With DFT-HSE06, we obtain for the LaNiCuGa (11-20) surface (R3m) (film thickness 8.4 Å) a vacuum work function of 3.6 eV.

With DFT-r2SCAN, we obtain for a neutral Se vacancy defect (VSe) (next to 4 Pb and 2 Sn) in Pb3SnSe3Te (Amm2) (32 atoms per supercell) an average outward relaxation of the first-neighbor shell around the defect of -0.077 angstrom and a maximum host-atom displacement of 0.165 angstrom.

With DFT (LDA), we obtain for Hf2ZrTiSe8 (P2) (remark: doubtful: it includes the strain energy of another functional's geometry) a ΔH_f of -1.3 eV/atom.

Calculations on CsK11Ga12H12 (C2/m) (near configuration) with HISS (remark: doubtful) yield a calculated E_LUMO − E_HOMO of 0.197 eV.

With PET-OMAD-S (machine-learned potential), we obtain for K2LiGaP2 (Ibam) a ΔH_f of -0.6 eV/atom.

With DFT-HSE06, we obtain for HfPdAu2 (Pmmn) (remark: doubtful: it includes the strain energy of another functional's geometry) a ΔH_f of -0.7 eV/atom.

With DFT-HSE06, we obtain for the Sc4Rh2AuCu (10-10) surface (R-3m) (film thickness 6.6 Å) a D(E) averaged from about 0.2 eV below to about 0.2 eV above E_F of 0.532 states/eV per atom.

With DFT-HSE06, we obtain for Ta2NbVO10 (Pm) a calculated band gap of 3.6 eV.

With DFT-PBEsol, we obtain for the SrCaTi2O6 (100) surface (I-42m) (film thickness 10.8 Å) an E_surf of 1.0 J/m^2.

Calculations on neutral H in an interstitial position (H_i) in Fr2NiF6 (Fm-3m) (36-site supercell, all Δμ = 0 relative to the elemental phases) with rMS-RPBEl (remark: doubtful: it includes the strain energy of another functional's geometry) yield an energy of formation of 2.4 eV.

Calculations on the TiTaMo3 (010) surface (Fmm2) (film thickness 6.8 Å) with DFT-r2SCAN yield a vacuum work function of 4.8 eV.

With DFT-HSE06, we obtain for the copper(II) molybdate (110) surface (Cmcm) (film thickness 9.6 Å) a magnetic moment of 0.2 Bohr magnetons per atom.

With MS0, we obtain for the (110) surface of Ta2Ni5 (Ibam) (11.0 Å film) (remark: doubtful: it includes the strain energy of another functional's geometry) an E_surf of 2.5 J/m^2.

With DFT-HSE06, we obtain for a (010) slab of NbW2Mo (about 9 Å thick, orientation given in the ordered crystal's axes, with cobalt in place of the outermost molybdenum) a calculated band gap of 0.0 eV.

With DFT-PBEsol, we obtain for a neutral Te vacancy defect (VTe) (next to 4 Hg) in CdHg3Te4 (P-4m2) (32 atoms per supercell) a calculated widest band gap in the vicinity of the Fermi level of 0.344 eV and a calculated E_LUMO − E_HOMO of 0.344 eV.

With HSEsol, we obtain for the CoCu2 (11-20) surface (P-6m2) (film thickness 4.9 Å) a magnetic moment of 0.7 Bohr magnetons per atom.

Calculations on a neutral Hf vacancy defect (VHf) in HfAt4 (P-1) (Hf-rich case, periodic cell with 30 atoms) with HSE06+D3(BJ) (remark: doubtful: it includes the strain energy of another functional's geometry) yield an energy of formation of 4.5 eV.

With optB88-vdW, we obtain for Br substituting for Se (site 1 of 3) in Nb2W2S5Se3 (P1) (1 in 6) a D(E) averaged from about 0.4 eV below to about 0.4 eV above E_F of 0.398 states/eV per atom.

Calculations on SbAsTe3 (C2/m) with rVV10 yield a lowest ω_opt(Γ) (< 0 if imaginary) of 37.15 cm⁻¹.

Calculations on the TiRu6Al5 (010) surface (Cmmm) (film thickness 6.3 Å) with DFT-HSE06 yield a calculated band gap of 0.0 eV.

With MACE-MPA-0 (machine-learned potential), we obtain for Hf2TiSi2 (C2/m) a ΔH_f of -0.7 eV/atom.

With DFT-r2SCAN, we obtain for Al2SnSe (I-42d) a mean atomic volume of 27 A^3/atom.

Calculations on the (110) surface of TiCoAl (Cmcm) (10.9 Å film) with DFT-HSE06 yield a D(E) averaged from about 0.2 eV below to about 0.2 eV above E_F of 0.523 states/eV per atom.

Calculations on Mn at the Co position (MnCo) in Fe2CoNi9 (P4/mmm) (on 1 of 4 sublattice sites) with DFT-PBEsol yield a D(E) averaged from about 0.4 eV below to about 0.4 eV above E_F of 1.007 states/eV per atom, a DOS spin polarization near E_F of -62.08 %, a net spin magnetic moment per cell of 54.12 μ_B and a max. atomic spin moment m_s of 3.195 μ_B.

With DFT-r2SCAN, we obtain for In substituting for Mo in ZrMoS2Te2 (P3m1) (1 in 4) a D(E) averaged from about 0.4 eV below to about 0.4 eV above E_F of 0.490 states/eV per atom.

With optB88-vdW, we obtain for the (10-10) surface of Sc2RhGa3 (P63/mmc) (9.1 Å film) (remark: doubtful: it includes the strain energy of another functional's geometry) an E_surf of 1.3 J/m^2.

Calculations on a neutral Sc vacancy defect (VSc) (next to 12 Al, 1 Hf and 3 Sc) in Sc3HfAl8 (Cm) (36-site supercell, all Δμ = 0 relative to the elemental phases) with DFT-PBEsol yield an energy of formation of 2.9 eV.

With PET-MAD-S 1.6 (machine-learned potential), we obtain for Te at the Se position (TeSe) (site 2 of 2) in InSbSe (Cm) (on 1 of 12 sublattice sites) (remark: doubtful: it includes the strain energy of another functional's geometry) a substitution energy E_sub of 0.5 eV.

Calculations on BiAlO3 (Pnma) with DFT-HSE06 yield a calculated band gap of 3.5 eV.

Calculations on the La2AuP2O (110) surface (C2/m) (film thickness 11.9 Å) with vdW-DF-C09 yield an ionization potential (IP) of 2.8 eV.

Calculations on CoC4N2H8O4 (C2/m) with DD-r2SCANH yield a calculated widest band gap in the vicinity of the Fermi level of 5.209 eV, a calculated E_LUMO − E_HOMO of 5.209 eV and a max. atomic spin moment m_s of 2.756 μ_B.

Calculations on In6Al5GeP10Sb2 (P3m1) (middle dopant–dopant configuration) with DFT-r2SCAN (remark: doubtful: the reference from which the result counts may be unsound) yield a pair interaction energy E_int (negative values indicate attraction) of 0.132 eV.